DFT results

1. C4H16Cl4CuN6 (space group C2/c, monoclinic): r2SCAN+rVV10 electric field gradient (EFG) Vzz at copper nuclei -11.3 ×10²¹ V/m², ηQ(Cu) 0.08, Cu quadrupolar coupling constant CQ (absolute value) 60.3 MHz, position of the highest-frequency peak in the copper NQR spectrum 30.2 MHz
2. U3TiGe5 (space group P63/mcm, hexagonal): r2SCAN μ_Ti -0.14 μ_B
3. Ca2Co5Si4 (space group Fmmm, orthorhombic): r2SCAN density of states at the Fermi level 0.32 per eV per atom
4. C20H12MnN2O4 (space group C2/c, monoclinic): r2SCAN+rVV10 electron DOS mass mde 7.0 m_e, electron effective density of states (Nc) at 300 K 4.6e+20 cm⁻³, gap to the next-higher conduction band in the same spin channel 0.05 eV, hole effective mass mh* 15 m_e, hole density-of-states effective mass 8.6 m_e, valence band effective density of states Nv at 300 K 6.3e+20 cm⁻³